First-principles data

According to HSE, a Gd_Al center in ordered Ga₀.₁₂₅Al₀.₈₇₅N (space group Cm, #8) (ordered alloy, Wyckoff position 2a, coordinated by 4 N at an average distance of 1.90 Å) has a closest gadolinium–nitrogen distance, charge state +1 of 2.18 angstrom, a gadolinium displacement from the lattice site in the +1 charge state of 0.17 angstrom, a closest gadolinium–nitrogen distance, charge state 0 of 2.18 angstrom and a gadolinium displacement from the lattice site in the 0 charge state of 0.05 angstrom.